Simulation summary

| crystal | space group | system | functional | remark | dissolution energy neglecting zero-point vibrations [eV] | energy of dissolution (r2SCAN ZPVE included) [eV] |
|---|---|---|---|---|---|---|
| columbium | Im-3m | Cl in an interstitial position, most stable site, Cl next to 6 Nb, Cl taken from HCl with release of H2 | RPBE on rescaled r2SCAN geometries | not checked against measurements | 2.32 | 2.34 |